Computed values

1. C5H6CdCl3N3O2 [C2/c, monoclinic]: HSE06 calculated direct band gap 3.37 eV, calculated Eg (with SOC) 3.37 eV
2. LuAcS3 [Cmcm, orthorhombic]: HSE06 calculated direct band gap 2.27 eV, calculated Eg (with SOC) 1.73 eV, calculated lowest direct energy gap with spin–orbit effects 2.26 eV
3. AuAsSe4 [P-1, triclinic]: HSE06 calculated direct band gap 1.76 eV, calculated Eg (with SOC) 1.53 eV, calculated lowest direct energy gap with spin–orbit effects 1.78 eV
4. SrMnPuO6 [P-31c, trigonal]: r²SCAN calculated direct band gap 0.91 eV, calculated Eg (with SOC) 0.81 eV
5. TlFeCrF6 [Cc, monoclinic]: HSE06 calculated direct band gap 3.97 eV, calculated Eg (with SOC) 3.29 eV
6. In2ZrBr4Cl2 [C2/m]: HSE06 calculated direct band gap 3.11 eV, calculated Eg (with SOC) 2.82 eV
7. Na3Y3(BO3)4 [P63mc]: HSE06 calculated direct band gap 4.66 eV, calculated Eg (with SOC) 4.66 eV
8. Tm3O4Cl [Cmcm, orthorhombic]: r²SCAN (remark: 4f levels left out) calculated direct band gap 4.86 eV